We ran r²SCAN on Zr4Zn2In5 (space group P2/m) and found that its volume is 21 Å³ per atom.